Calculated properties

alpha-quartz silica (space group P3221, #154), C–Cu defect pair (C_{Si}–Cu_{i}), charge +2, spin 1/2, about C1 symmetry, nucleus: O with 2 Si at 1.65 to 1.68 Å and 1 Cu at 2.14 Å, 2.14 Å from the atom with the most spin by HSE06 → isotropic hyperfine interaction with the oxygen-17 nucleus -40.8 MHz, ¹⁷O anisotropic HFCC A_aniso (A∥ = A_iso + 2A_aniso) -12.1 MHz, ¹⁷O quadrupole coupling constant 4.56 MHz, asymmetry parameter of the electric-field-gradient (EFG) tensor 0.82, spin density integrated over the atom's Voronoi cell 0.063 electrons, local s-channel spin population (PAW-sphere projection) 0.005 electrons
monoclinic hafnium oxide (space group P21/c, #14), C interstitial (C_{i}), charge +3, spin 1/2, about C1 symmetry, nucleus: O with 4 Hf at 2.10 to 2.29 Å, 2.44 Å from the atom with the most spin by r2SCAN on HSE06 geometries (remark: this charge is never the stable one; in a test radical the isotropic part was over 25% off the all-electron value) → isotropic hyperfine interaction with the oxygen-17 nucleus -24.9 MHz, ¹⁷O anisotropic HFCC A_aniso (A∥ = A_iso + 2A_aniso) -6.93 MHz